Calculations on the etch step (*Ge)2(*GeF)GeF + HF(g) → (*Ge)(*GeF)GeF2 + *GeH (HF breaking the Ge-Ge back bond) on (2×1)-reconstructed Ge(100) surface with each dimer atom capped by a single F (supercell cross-section 1.28 nm²) with r2SCAN+rVV10 yield a change in the cell's outward dipole (at the transition state, from the surface before the step) of 0.07 e Å, a Hirshfeld charge of the reacting F atom (at the transition state) of -0.09 e, a Hirshfeld charge of the reacting H atom (at the transition state) of 0.07 e and a change in the cell's outward dipole (with the products adsorbed, from the surface before the step) of -0.05 e Å.
With r2SCAN+rVV10, we obtain for the etch step (*O)2(*SiCl)SiCl + HCl(g) → (*O)(*SiCl)SiCl2 + *OH (HCl breaking the Si-O back bond; O inserted in two of its back bonds) on (2×1)-reconstructed Si(100) surface with each dimer atom capped by a single Cl (supercell cross-section 1.18 nm²) a change in the cell's outward dipole (with the products adsorbed, from the surface before the step) of 0.13 e Å.
With r2SCAN+rVV10, we obtain for the etch step (*O)3Sn(OH) + HF(g) → (*O)3SnF + H2O(g) (HF replacing OH; Sn in place of the reacting Si atom) on α-cristobalite SiO2(101) with 4.9 single silanols per nm² (1.63 nm² cell) a change in the cell's outward dipole (after the step, with any gaseous product gone, from the surface before the step) of -0.01 e Å.
With r2SCAN+rVV10, we obtain for the etch step (*N)2(*NH)Sn(NH2) + HF(g) → (*N)2(*NH)SnF + NH3(g) (HF replacing NH2; Sn in place of the reacting Si atom) on β-Si3N4(0001) with 6.0 NH2 and 6.0 NH per nm² (1.50 nm² cell) a change in the cell's outward dipole (after the step, with any gaseous product gone, from the surface before the step) of -0.25 e Å.